[HSE06-D3(BJ)//r2SCAN+rVV10 with a ωB97M-V cluster correction] α-cristobalite SiO2(101) with 4.9 single silanols per nm², etch step (*O)Si(CH3)3 + HF(g) + NH3(g) → *OH + NH3(g) + SiF(CH3)3(g) (HF breaking the last Si-O back bond, with NH3 as the proton's relay), 1.63 nm² cell (remark: r2SCAN+rVV10 missed its lab check on barriers; a higher saddle may lie on the way; a lower path may exist; other bonds change too; the saddle covers only a later part of the step): Ea (from the adsorbed state) = 1.33 eV, E(TS) − E(separated reactants) = -0.22 eV, largest forward energy span between any two states of the reaction profile, including desorption = 1.56 eV